Calculated properties

Ni5Rh2Ir in I4/mmm, tetragonal | r²SCAN | enthalpy of formation 0.03 eV per atom
LiFe2Br6 in C2/c, monoclinic | r²SCAN+U+rVV10 | enthalpy of formation -0.88 eV per atom
CuHg2F8 in C2/m | r²SCAN | enthalpy of formation -1.48 eV per atom
Cs3Rb2PuO6 in C2/m, monoclinic | r²SCAN | enthalpy of formation -2.05 eV per atom
RhPtZn in Pm, monoclinic | r²SCAN | enthalpy of formation -0.34 eV per atom
Cr2Rh3Ir3 in Pmmm, orthorhombic | r²SCAN | enthalpy of formation -0.20 eV per atom
Sc3Ni2Ir in P4/mmm, tetragonal | r²SCAN | enthalpy of formation -0.69 eV per atom
V2WAl in Ama2 | r²SCAN | enthalpy of formation -0.17 eV per atom
LiSrMnCl6 in C2, monoclinic | r²SCAN+U+rVV10 | enthalpy of formation -1.93 eV per atom
CoPdIrO6 in P-31c, trigonal | r²SCAN+U | enthalpy of formation -0.80 eV per atom
Ta2Co5AlB2 in P4/mbm, tetragonal | r²SCAN | enthalpy of formation -0.45 eV per atom
Rb2AcNp2O7 in P2_1, monoclinic | r²SCAN+U | enthalpy of formation -3.09 eV per atom